Calculated properties

La1 Mg1 Na1 O6 Te1 (#11), Cs(Na), substitution level 1/4 by HSE06 -> calculated widest gap near the Fermi level 4.259 eV, calculated gap between filled and empty levels 4.259 eV
Li2NbO3 (C2/m), In substituting for Nb, 1 in 6 by DD-r2SCANH -> calculated widest gap near the Fermi level 2.405 eV, calculated gap between filled and empty levels 2.366 eV
SrBiVO5 (P-1) by DD-r2SCANH -> calculated widest gap near the Fermi level 5.178 eV, calculated gap between filled and empty levels 5.178 eV
Li5C9PO10 (Cm), middle pair by r²SCAN -> calculated widest gap near the Fermi level 2.241 eV, calculated gap between filled and empty levels 2.241 eV